DFT results

Compound & Case & Functional & Remark & ¹⁷O quadrupolar coupling constant C_Q [MHz] & EFG asymmetry parameter η \\
\hline
InGaZnO$_4$ in the amorphous state & O atom (bonded to 1 In, 1 Ga and 1 Zn; 3.46 Å from the defect) at an O vacancy (charge 0; the missing O was bonded to 2 In, 1 Ga and 1 Zn; nearest metals In at 1.9 Å, Zn at 2.0 Å, Ga at 2.0 Å, In at 2.1 Å and Zn at 3.3 Å) & r2SCAN & such values missed their lab check; a learned potential made the glass & 4.66 & 0.78 \\